Computed values

Within ωB97X-D3(BJ), the gas-phase protolysis HfF4 + CH3CH2OH → Hf(CH3CH2O)F3 + HF is found to have a Hf–F bond distance (reacting bond, first reactant) of 1.90 angstrom, a MBO of the reacting Hf–F bond in reactant 1 of 0.98, a Hirshfeld partial charge on the Hf atom of the first reactant of 1.07 e, an internuclear distance of the reacting H–O bond in the second reactant of 0.96 angstrom and a Mayer bond order of the reacting H-O bond in the second reactant of 0.98. Within DFT (r2SCAN), Al substituting for Si at the coincidence interface of C54 TiSi2(001) with Ta-terminated WC-type TaN(0001) (substituting on the most open Si site, one solute atom per 1.38 nm², matched at 7:19 surface cells, rotated by 4.2°, TaN strained by -1.2% and -1.8%, with a the shortest axis and c the longest) (remark: not checked against measurements; an idealized interface, with no sites tried inside the TaN; the host has moments that may be an artifact) is found to have an energy change on moving the solute from a substitutional site in bulk TiSi2 to the segregation site of -0.28 eV. The band of the wag of H bonded to Mo and Si (2 modes per cell) at the reacting site after the step SiH2Cl2 → SiH2Cl* + Cl* on Mo(110) with no preadsorbed species (1.1 nm² cell) was studied in DFT-PBEsol (remark: not checked against measurements; the product may have lower forms), where its IR band intensity per simulation cell (electric field along the surface normal) equals 0.4 km/mol. Within rev-vdW-DF2 on r2SCAN+rVV10 geometries, one N2 molecule in GeO2 (amorphous) (at one cell's bottleneck, in a ring of 7 Ge and 7 O atoms, centred 2.2 Å from the nearest atom of the undisturbed glass, closest contact N to O 2.55 Å) (remark: not checked against measurements; a learned potential made the glass) is found to have an energy barrier for permeation from the gas phase to the highest saddle point on the most favourable path through the glass of 0.75 eV and a percolation barrier for diffusion through the glass, measured from the deepest site of 0.94 eV. a complex of one oxygen vacancy and 2 hydrogen atoms near the interface of amorphous SiO2 with the β-Ga2O3(-201) substrate (1.0 Å into the β-Ga2O3 from interface 1) was studied in DFT (r2SCAN) (remark: one site in one model; one charge is only metastable; includes a wider rearrangement of the stack; its depth differs with its charge; the same calculation in HSE06 missed its lab check), where its thermodynamic transition level ε(+2/+1) relative to the β-Ga2O3 VBM equals 3.03 eV. one Cs atom on free-standing pristine monolayer GaSe was studied in RPBE on r2SCAN+rVV10 geometries (remark: not checked against measurements; may not be converged), where its penetration barrier through the sheet from the landing site equals 4.51 eV. The reaction SiCl3* → SiCl2* + Cl* (further dissociation; following Si2Cl6 → SiCl3* + SiCl3*; the grafted Si is bonded to one N of the surface; SiCl3 = trichlorosilyl) on uncovered β-Si3N4(0001) (1.50 nm² cell) was studied in HSE06-D3(BJ)//r2SCAN+rVV10 (remark: not checked against measurements; other bonds change too; the starting surface has a lower form), where its ΔE_rxn equals -3.04 eV. Within hybrid DFT (HSE06), an Os substitutional on Zn in wurtzite zinc oxide [P63mc, hexagonal] (charge +3, spin 1/2, about Cs symmetry, nucleus: Os with 5 O at 1.79 to 2.07 Å, part of the defect and with the most spin) (remark: transition-metal guests' couplings missed their lab check; much of the isotropic part may be the PAW potential's error; the PAW potential made test molecules' isotropic parts too large; the orbital term is left out, and may be large; the isotropic part lacks core polarization; in a test radical the isotropic part was over 25% off the all-electron value) is found to have a principal value of A(¹⁸⁹Os) with the smallest absolute value of -194 MHz, a principal Os-189 HFCC of intermediate magnitude of -271 MHz and a largest-magnitude principal value of the ¹⁸⁹Os hyperfine tensor of -472 MHz. the reaction SiH3Cl* → SiH3* + Cl* on Si-terminated NbSi2(10-12) precovered with 3.9 N(CH3)2 per nm² (1.53 nm² cell) was studied in rev-vdW-DF2 (remark: not checked against measurements; an adsorbed state may be short-lived; the surface itself rearranges), where its ΔEr (each adsorbed species calculated separately) equals -0.75 eV. A C atom (bonded to 3 H and N; one of 4 alike) of intact adsorbed SiMe2(NMe2)2 on HfO2(-111) (monoclinic, clean surface) (coverage 0.76 per nm²) was studied in r2SCAN ΔSCF on r2SCAN+rVV10 geometries (remark: not checked against measurements; at best metastable, as a reacted form is lower), where its C 1s binding energy shift relative to C bonded to 3 H and one N in gas-phase SiMe2(NMe2)2 equals 0.02 eV. A Si atom (bonded to N and 3 C) of intact adsorbed SiMe3(NMe2) on bare (111)-oriented platinum surface (coverage 0.94 per nm²) was studied in r2SCAN on r2SCAN+rVV10 geometries, where its ground-state partial charge on Si from Bader analysis equals 2.83 e, its Bader charge of Si with the core hole (hole charge included) equals 2.03 e and its extra electrons in the adsorbate's Bader volumes with the core hole relative to the ground state (overestimate of charge transfer) equals 0.41. Within r2SCAN on HSE06 geometries, the Fe–Mg complex (Fe_Ga–Mg_Ga) in wurtzite gallium nitride [P63mc, hexagonal] (charge -1, spin 5/2, about Cs symmetry, nucleus: Ga with 4 N at 1.94 to 1.95 Å, 3.18 Å from the atom with the most spin) (remark: the isotropic part lacks core polarization; in a test radical the isotropic part was over 25% off the all-electron value) is found to have a ⁶⁹Ga isotropic hyperfine coupling of 7.85 MHz and a dipolar hyperfine coupling T(⁶⁹Ga) (A∥ = A_iso + 2T) of 0.95 MHz.